DFT results

When CdZnInOF5 (space group Pna21) is calculated with r²SCAN+rVV10 (remark: or more), the maximum eigenvalue of the hole effective-mass tensor is 50 m_e.